Simulation summary

* free-standing Hf$_{0.5}$Zr$_{0.5}$O$_{2}$ slab (parent phase: polar orthorhombic Pca21, orientation: (001), cation layers: 3), polar c axis, alternating Hf/Zr planes, 1 × (F⁻ added to the positive face, O → F on the negative face) per 26 Å² surface cell: PBEsol on r2SCAN+rVV10 geometries (remark: not checked against measurements) E$_{surf}$ (mean of both faces, relative to the crystal and free HF and H2O at 0 K) 1.02 J/m², excess energy over the bulk monoclinic (P21/c) polymorph and free HF and H$_{2}$O molecules at 0 K 616.4 meV per cation, energy of the parent bulk crystal relative to the bulk monoclinic (P21/c) phase 55.8 meV per cation, reaction energy per pair of surface charges added to the bare film, consuming HF and releasing H$_{2}$O (negative = favorable) -3.825 eV, vacuum level difference between the polar faces (positive minus negative) -1.24 eV
* isolated slab with 6 metal-atom layers built from bulk antipolar Pbca ZrO$_{2}$ in the (010) orientation, H$_{2}$O adsorbed on both surfaces at 2 per 51 Å² each, indexed to lattice parameters 10.1, 5.3 and 5.1 Å: r2SCAN on r2SCAN+rVV10 geometries (remark: the same calculation in r2SCAN+rVV10 missed its lab check) E$_{surf}$ (mean of both faces, relative to the crystal and free H2O at 0 K) 0.40 J/m², mean H$_{2}$O uptake energy per molecule, relative to the adsorbate-free film (negative if downhill) -2.103 eV
* free-standing (100) slab of monoclinic (P21/c) HfO$_{2}$ with 6 cation layers, 2 HCl adsorbed on each surface per 27 Å² cell: r2SCAN+rVV10 (remark: not checked against measurements) E$_{surf}$ (mean of both faces, relative to the crystal and free HCl at 0 K) -0.15 J/m², total energy referenced to the bulk monoclinic (P21/c) crystal and isolated HCl molecules at T = 0 K -43.7 meV per cation, mean HCl uptake energy per molecule, relative to the adsorbate-free film (negative if downhill) -2.000 eV